compound, system, theory, remark, r(O-Si) [Å], surface–adsorbate O–Y bond length [Å]
α-cristobalite SiO2(101) with 4.9 single silanols per nm², "surface O atom (bonded to Si, and to Y of the adsorbate; 0.3 Å below the adsorbate-free surface's top heavy atom) beside the adsorbed product of the step O-Y(C5H5)2* + O3 → O-Y(C5H5)(C5H5O3)* (earlier: YCp3 binds at O-H and loses Cp as CpH), coverage 0.61 per nm²", r²SCAN+rVV10, the product may have lower forms, 1.59, 2.15